r2SCAN with semicore states gives an O atom (bonded to 2 In and 1 Ga at 1.90 to 2.10 Å) in amorphous In-Ga-O with In:Ga = 1:2 (undefected host, quenched structure no. 5) (remark: such values missed their lab check; a learned potential made the glass) a quadrupole coupling C_Q of ¹⁷O of 2.18 MHz.
LAK on r2SCAN geometries predicts that an O atom (bonded to 1 In and 2 Ga; to 2 In and 2 Ga without the defect; 2.29 Å from the defect) at an O vacancy holding one H (charge +1; as H on metal; the missing O was bonded to 2 In and 2 Ga; nearest metals Ga at 1.9 Å, Ga at 2.4 Å, In at 2.4 Å, In at 2.8 Å and In at 3.4 Å) in amorphous In-Ga-Zn-O (In:Ga:Zn = 2:3:1) (remark: such values missed their lab check; a learned potential made the glass) has a quadrupole coupling C_Q of ¹⁷O of 5.25 MHz.
LAK on r2SCAN geometries predicts that an O atom (bonded to 1 In and 3 Zn; to 1 In and 4 Zn without the defect; 2.57 Å from the defect) at an O vacancy (charge +2; the missing O was bonded to 1 In and 4 Zn; nearest metals Zn at 2.0 Å, Zn at 2.1 Å, Zn at 2.3 Å, In at 2.4 Å and Zn at 3.0 Å) in amorphous In-Zn-O with In:Zn = 1:3 (remark: such values missed their lab check; a learned potential made the glass; includes a lasting rearrangement of the glass) has a quadrupole coupling C_Q of ¹⁷O of -2.64 MHz.
LAK on r2SCAN geometries gives an O atom (bonded to 3 In and 1 Zn; 3.51 Å from the defect) at interstitial H (charge -1; as a hydroxyl; nearest metals Zn at 2.3 Å, In at 2.5 Å, Zn at 2.5 Å, Zn at 2.7 Å and In at 3.0 Å) in amorphous In-Zn-O with In:Zn = 1:1 (remark: such values missed their lab check; a learned potential made the glass; it may ionize in a larger cell; metals trap two of the electrons, and in HSE06 such forms are almost never as stable as charge +1; includes a lasting rearrangement of the glass) a quadrupole coupling C_Q of ¹⁷O of -2.80 MHz.
r2SCAN with semicore states predicts that an O atom (bonded to 3 Ga at 1.86 to 2.09 Å) in amorphous In-Ga oxide (In:Ga = 1:5) (defect-free, quenched sample 3) (remark: such values missed their lab check; a learned potential made the glass) has a quadrupole coupling C_Q of ¹⁷O of 3.69 MHz.
LAK on r2SCAN geometries predicts that an O atom (of a hydroxyl; neighbours In at 2.15 Å (which has 5 O), In at 2.38 Å (4 O); H at 0.968 Å; 0.97 Å from the defect) at interstitial H (charge -1; as a hydroxyl; nearest metals In at 2.8 Å, In at 2.8 Å, In at 3.0 Å, In at 3.0 Å and In at 3.2 Å) in amorphous In-Ga-O with In:Ga = 2:1 (remark: such values missed their lab check; a learned potential made the glass; metals trap two of the electrons, and in HSE06 such forms are almost never as stable as charge +1; includes a lasting rearrangement of the glass) has a quadrupole coupling C_Q of ¹⁷O of -6.64 MHz and a field-gradient asymmetry η of 0.43.
LAK on r2SCAN geometries gives an O atom (bonded to 4 Zn at 1.95 to 2.02 Å) in amorphous In-Ga-Zn-O (In:Ga:Zn = 1:1:4) (undefected host, quenched structure no. 5) (remark: such values missed their lab check; a learned potential made the glass; the sign means little, as η is near 1) a quadrupole coupling C_Q of ¹⁷O of -1.63 MHz.
LAK on r2SCAN geometries gives an O atom (bonded to 2 Ga and 1 Zn; 3.61 Å from the defect) at an O vacancy with one H 4.3 Å away (charge +1; as H on metal; the missing O was bonded to 2 In and 1 Ga; the metals nearest to the vacant site are Ga at 1.9 Å, In at 2.4 Å, In at 2.9 Å, Zn at 3.3 Å and Zn at 4.0 Å) in a-InGaZnO4 at a low density of 4.75 g/cm³ (remark: such values missed their lab check; a learned potential made the glass) a quadrupole coupling C_Q of ¹⁷O of 5.08 MHz.
HSE06 on r2SCAN geometries gives an O atom (of a hydroxyl; neighbours Zn at 2.04 Å (which has 4 O), Zn at 2.12 Å (5 O), Zn at 2.34 Å (4 O); H at 0.995 Å; 1.0 Å from the defect) at interstitial H (charge -1; as a hydroxyl; nearest metals Zn at 2.3 Å, Zn at 2.4 Å, Zn at 2.5 Å, Ga at 2.5 Å and Zn at 2.7 Å) in amorphous Ga-Zn-O with Ga:Zn = 1:5 (remark: such values missed their lab check; a learned potential made the glass; metals trap two of the electrons, and in HSE06 such forms are almost never as stable as charge +1; includes a lasting rearrangement of the glass; the sign means little, as η is near 1) a quadrupole coupling C_Q of ¹⁷O of -3.54 MHz and a field-gradient asymmetry η of 0.90.
LAK on r2SCAN geometries gives an O atom (bonded to 3 In and 1 Zn; 2.91 Å from the defect) at interstitial H (charge -1; as H on metal; nearest metals In at 1.8 Å, In at 2.1 Å, In at 2.8 Å, In at 3.1 Å and In at 3.2 Å) in amorphous In-Zn-O with In:Zn = 5:1 (remark: such values missed their lab check; a learned potential made the glass; usually not the lowest form at this charge) a quadrupole coupling C_Q of ¹⁷O of 2.72 MHz.
HSE06 on r2SCAN geometries predicts that an O atom (neighbours Ga at 1.91 Å (which has 4 O), Ga at 1.97 Å (4 O), Ga at 2.09 Å (5 O), Zn at 2.25 Å (4 O); 2.0 Å from the defect) at an O vacancy (charge +2; the missing O was bonded to 2 Ga and 1 Zn; nearest metals Zn at 1.9 Å, Ga at 1.9 Å, Ga at 3.0 Å, Zn at 3.3 Å and Ga at 3.5 Å) in amorphous Ga-Zn-O with Ga:Zn = 2:1 (remark: such values missed their lab check; a learned potential made the glass) has a quadrupole coupling C_Q of ¹⁷O of -3.07 MHz and a field-gradient asymmetry η of 0.34.
LAK on r2SCAN geometries predicts that an O atom (bonded to 3 Ga; 2.68 Å from the defect) at interstitial H (charge -1; as a hydroxyl; nearest metals Ga at 2.4 Å, Ga at 2.4 Å, Ga at 2.6 Å, Ga at 2.6 Å and Ga at 2.6 Å) in Ga2O3 in the amorphous state (remark: such values missed their lab check; a learned potential made the glass; metals trap two of the electrons; includes a lasting rearrangement of the glass) has a quadrupole coupling C_Q of ¹⁷O of 4.78 MHz.
LAK on r2SCAN geometries predicts that an O atom (bonded to 4 Zn; 2.92 Å from the defect) at an O vacancy holding one H (charge -1; as H on metal; the missing O was bonded to 1 Ga and 3 Zn; nearest metals Zn at 1.7 Å, Ga at 1.9 Å, Zn at 1.9 Å, Zn at 2.0 Å and Zn at 3.5 Å) in amorphous Ga-Zn-O with Ga:Zn = 1:2 (remark: such values missed their lab check; a learned potential made the glass; it may ionize in a larger cell; metals trap two of the electrons, and in HSE06 such forms are almost never as stable as charge +1) has a quadrupole coupling C_Q of ¹⁷O of -1.64 MHz.
HSE06 on r2SCAN geometries predicts that an O atom (bonded to 2 Ga and 1 Zn; 2.76 Å from the defect) at interstitial H (charge -1; as H on metal; nearest metals Ga at 1.6 Å, Zn at 1.7 Å, Zn at 2.7 Å, Ga at 2.7 Å and Ga at 3.2 Å) in amorphous Ga-Zn-O with Ga:Zn = 1:1 (remark: such values missed their lab check; a learned potential made the glass; usually not the lowest form at this charge; includes a lasting rearrangement of the glass) has a quadrupole coupling C_Q of ¹⁷O of 5.79 MHz.
LAK on r2SCAN geometries predicts that an O atom (bonded to 3 In and 1 Zn; 3.29 Å from the defect) at an O vacancy holding one H (charge +1; as H on metal; the missing O was bonded to 4 In and 1 Zn; nearest metals Zn at 2.1 Å, In at 2.3 Å, In at 2.3 Å, In at 2.5 Å and In at 2.7 Å) in amorphous In-Zn oxide (In:Zn = 2:1) (remark: such values missed their lab check; a learned potential made the glass) has a quadrupole coupling C_Q of ¹⁷O of 4.43 MHz.
r²SCAN gives an O atom (bonded to 4 In; 3.95 Å from the defect) at interstitial H (charge -1; as H on metal; nearest metals In at 1.9 Å, In at 1.9 Å, Zn at 2.3 Å, In at 2.7 Å and Ga at 3.3 Å) in amorphous In-Ga-Zn-O (In:Ga:Zn = 3:2:1) (remark: such values missed their lab check; a learned potential made the glass; usually not the lowest form at this charge) a quadrupole coupling C_Q of ¹⁷O of 1.24 MHz and a field-gradient asymmetry η of 0.69.
LAK on r2SCAN geometries gives an O atom (bonded to 3 In and 1 Zn at 1.94 to 2.29 Å) in amorphous In-Ga-Zn-O (In:Ga:Zn = 2:1:3) (undefected host, quenched structure no. 6) (remark: such values missed their lab check; a learned potential made the glass) a quadrupole coupling C_Q of ¹⁷O of 3.23 MHz.
r²SCAN gives an O atom (bonded to 3 Ga; 1.69 Å from the defect) at an O vacancy with one H 4.0 Å away (charge +1; as H on metal; the missing O was bonded to 3 Ga; the metals nearest to the vacant site are Ga at 1.7 Å, Ga at 2.1 Å, Ga at 2.4 Å, Ga at 3.0 Å and Ga at 3.4 Å) in amorphous Ga-Zn-O with Ga:Zn = 5:1 (remark: such values missed their lab check; a learned potential made the glass; includes a lasting rearrangement of the glass) a quadrupole coupling C_Q of ¹⁷O of 6.70 MHz and a field-gradient asymmetry η of 0.43.
r2SCAN with semicore states gives an O atom (bonded to 2 In and 1 Zn at 1.91 to 2.09 Å) in amorphous In-Ga-Zn-O (In:Ga:Zn = 1:2:1) (undefected host, quenched structure no. 5) (remark: such values missed their lab check; a learned potential made the glass) a quadrupole coupling C_Q of ¹⁷O of 4.62 MHz.
r2SCAN with semicore states predicts that an O atom (bonded to 2 In and 3 Zn at 2.08 to 2.29 Å) in amorphous In-Zn-O with In:Zn = 1:2 (undefected host, quenched structure no. 7) (remark: such values missed their lab check; a learned potential made the glass) has a quadrupole coupling C_Q of ¹⁷O of -2.57 MHz.
HSE06 on r2SCAN geometries gives an O atom (bonded to 2 In and 1 Zn; 3.14 Å from the defect) at an O vacancy holding two H (charge 0; as two H on metals; the missing O was bonded to 3 In and 1 Ga; nearest metals Ga at 1.8 Å, In at 2.3 Å, In at 2.4 Å, In at 2.5 Å and In at 3.6 Å) in amorphous In-Ga-Zn-O (In:Ga:Zn = 10:1:1) (remark: such values missed their lab check; a learned potential made the glass; includes a lasting rearrangement of the glass) a quadrupole coupling C_Q of ¹⁷O of 4.96 MHz.
r2SCAN with semicore states predicts that an O atom (bonded to 1 In, 1 Ga and 1 Zn at 1.82 to 2.12 Å) in amorphous In-Ga-Zn-O (In:Ga:Zn = 1:4:1) (undefected host, quenched structure no. 5) (remark: such values missed their lab check; a learned potential made the glass) has a quadrupole coupling C_Q of ¹⁷O of 5.33 MHz.